Computed values

Ca3SnI8 (P3m1) | rev-vdW-DF2 | orientationally averaged effective hole mass (harmonic average) 2.409 m0
HfZr3S8 (Amm2) | GGA-PBE | orientationally averaged effective hole mass (harmonic average) 0.389 m0
GaSbTe3 (Cc) | GGA-PBE (remark: doubtful) | orientationally averaged effective hole mass (harmonic average) 0.900 m0
ZrTi₃O₈ (Cmmm, No. 65), strained +1.5% in shear between [100] and [010] | LDA | orientationally averaged effective hole mass (harmonic average) 2.494 m0 | strain energy E_s 0.312 meV per atom | shear stress 0.594 GPa
NaLaTi2O6 (I-42m), at 8 GPa | GGA-PBEsol (remark: doubtful) | orientationally averaged effective hole mass (harmonic average) 2.059 m0
HfSi3O8 (P3), at 1.5 GPa | r²SCAN | orientationally averaged effective hole mass (harmonic average) 2.267 m0
Sr₂ZrPbO₆ (I4/m, No. 87) | GGA-PBE (remark: doubtful) | orientationally averaged effective hole mass (harmonic average) 1.639 m0
GaVC2 (Cm) | GGA-PBEsol | orientationally averaged effective hole mass (harmonic average) 2.418 m0
InGaAl₂Sb₄ (Cm, No. 8) | LDA | orientationally averaged effective hole mass (harmonic average) 0.075 m0
InScN₂ (P3m1, No. 156) | LDA | orientationally averaged effective hole mass (harmonic average) 0.528 m0 | VRH shear modulus G 27.36 GPa | Young's modulus E in the Hill approximation 74.34 GPa | stiffness matrix element C11 242.7 GPa | stiffness matrix element C12 148.6 GPa
strontiofluorite (SrF₂), (110)-plane biaxial strain: -0.8% | GGA-PBE (remark: doubtful) | orientationally averaged effective hole mass (harmonic average) 2.147 m0
Al₃Ta₃N₈ (Pm, No. 6), (001)-plane biaxial strain: +1.5% | r²SCAN | orientationally averaged effective hole mass (harmonic average) 1.366 m0
GaY2BN4 (Pm) | GGA-PBE (remark: doubtful) | orientationally averaged effective hole mass (harmonic average) 0.692 m0
YScInN₃ (Imm2, No. 44) | LDA (remark: doubtful) | orientationally averaged effective hole mass (harmonic average) 0.649 m0
PbTi₂SiO₈ (P3m1, No. 156) | GGA-PBE | orientationally averaged effective hole mass (harmonic average) 3.426 m0
Al6PAs2Sb3 (P3m1), +2.25% biaxial strain in the (0001) plane | LDA | orientationally averaged effective hole mass (harmonic average) 0.243 m0 | strain energy E_s 10.47 meV per atom | half-trace of the in-plane stress tensor (compression negative) 2.904 GPa